First-principles data

Within r²SCAN+rVV10, monoclinic C2H4N4 [Cc] is found to have an electron effective mass of 10.00 m_0.
Within r2SCAN, orthorhombic NdCo5P3 [Pnma] is found to have a ΔH_f of -0.71 eV atom⁻¹.
orthorhombic CaPtGe [Pnma] was studied in r2SCAN, where its average Ca Bader charge equals 1.40 e, its average Pt Bader charge equals -1.36 e and its average Ge Bader charge equals -0.04 e.
Within r2SCAN, monoclinic Zn2(SeO4)(TeO3) [P21] is found to have a hole eff. mass (4° from [101]) of 6.3 m_0, a hole effective mass along the b axis of 9.0 m_0 and a hole eff. mass (23° from [10−1]) of 15 m_0.
Within r2SCAN, tetragonal Ta4NbGe3 [I4/mcm] is found to have a real dielectric function ε_1(633 nm) of 5.1 and an imaginary relative permittivity (2nk) at 633 nm of 26.
monoclinic La8O3N4 [C2/m] was studied in r2SCAN, where its ΔH_f equals -2.06 eV atom⁻¹.
Within r²SCAN+U, monoclinic Mn2(SO4)(OH)2 [C2/c] is found to have a nearest-neighbour H–O distance of 0.97 Å, a nearest-neighbour S–O distance of 1.48 Å and a nearest-neighbour Mn–O distance of 2.11 Å.
Within r2SCAN, trigonal Pt2ZnAl2 [P-3m1] is found to have a lightness (L*) of 74, a CIE a* of -1, a CIELAB b* of -4 and a chroma C* of 4.
Zr2SnC MAX phase [P63/mmc] was studied in r2SCAN, where its ħω_p equals 4.81 eV, its Fermi velocity v_F (rms) equals 6.47 ×10⁵ m/s, its ρ_0λ product equals 15.0 ×10⁻¹⁶ Ω m², its minimum unscreened plasma frequency equals 3.33 eV, its ω_p,max equals 5.40 eV and its ρλ along the most favorable axis equals 12.4 ×10⁻¹⁶ Ω m².
orthorhombic W3Ir5 [Cmmm] was studied in r2SCAN, where its optical reflectivity R at 450 nm equals 59 %, its optical reflectivity R at 550 nm equals 62 %, its optical reflectivity R at 633 nm equals 64 % and its optical reflectivity R at 650 nm equals 64 %.
Within r²SCAN+rVV10, rhombohedral Rb3KTl4Cl8 [R-3m] is found to have a 6p-projected electron count per Tl site in the occupied bands of 0.7, a 3p-projected electron count per Cl site in the occupied bands of 5.6 and an occupied Cl 3p band center relative to the valence band maximum of -1.43 eV.
tetragonal Sr2Pt4AuSb3 [P-4m2] was studied in r2SCAN, where its nearest-neighbour Pt–Sb distance equals 2.58 Å, its nearest-neighbour Pt–Au distance equals 2.69 Å and its nearest-neighbour Sr–Au distance equals 3.47 Å.
Within r2SCAN, TiAgZnIn [P4mm] is found to have a Ti-3d N(E_F) per eV per Ti atom of 0.71, an Ag-4d N(E_F) per eV per Ag atom of 0.030, a Zn-3d N(E_F) per eV per Zn atom of 0.008, an In-5s N(E_F) per eV per In atom of 0.042 and an In-5p N(E_F) per eV per In atom of 0.22.
Within r2SCAN, Sc4ZnC2S [P-6m2] is found to have a D(E_F) of 0.18 per eV per atom.
Within r²SCAN+U, orthorhombic CoB4O7 [Cmcm] is found to have an electric field gradient V_zz at Co of 7.52 ×10²¹ V/m², a cobalt electric field gradient (EFG) asymmetry parameter of 0.37, a magnitude of C_Q(Co) of 76.4 MHz and a max. NQR freq. (Co) of 16.1 MHz.
Within r2SCAN, Ba2AgSn7 [P-4m2] is found to have a NN Sn–Sn separation of 2.88 Å, a nearest-neighbour Ag–Sn distance of 2.98 Å and a nearest-neighbour Ba–Ag distance of 3.73 Å.